Compound & Space group & Functional & Electron velocity at the Fermi level [10⁵ m/s] \\
\hline
LaMg2Pd & Cmcm & r²SCAN & 4.06 \\
Heusler Ni2ZrGa & - & r²SCAN & 3.48 \\
PrNiIn4 & Cmcm & r²SCAN & 6.23 \\
PaOs2 & P63/mmc & r²SCAN & 3.30 \\
Ti3Ni20B6 & Fm-3m & r²SCAN & 1.73 \\